{"formula": "monoclinic Tl₃YSe₃", "sg": "P2₁/m, #11", "xc": "r2SCAN+rVV10", "Y-site Vzz [×10²¹ V/m²]": 1.06, "Y quadrupolar asymmetry parameter ηQ": 0.26}